Simulation summary

compound	space group	system	theory	remark	result
Zn₈SSe₇	R3m	neutral S_Se (site 1 of 7), periodic cell with 48 atoms	r2SCAN meta-GGA	-	calculated largest energy gap near the Fermi level 1.865 eV; calculated energy separation between the highest filled and lowest empty states 1.865 eV
In₈Te₄Se₃S	P3m1	Br_Te (site 1 of 4), 1/12 substitution	rVV10	doubtful	substitution energy E_sub -0.2 eV